{"compound": "reduced-density amorphous InGaZnO4 (ρ = 5.53 g cm⁻³)", "system": "O atom (bonded to 1 In, 1 Ga and 2 Zn; 3.76 Å from the defect) at an O vacancy (charge 0; the missing O was bonded to 1 Ga and 2 Zn; nearest metals Ga at 1.4 Å, Zn at 1.8 Å, Ga at 2.9 Å, Zn at 3.1 Å and Ga at 3.8 Å)", "method": "HSE06 on r²SCAN geometries", "remark": "such values missed their lab check; a learned potential made the glass", "quadrupole coupling C_Q of ¹⁷O [MHz]": 2.45}